formula; space group; method; magnetic moment [μB per atom]
monoclinic HfZr2Cr2N5; C2/m, monoclinic; DFT (PBEsol); 0.46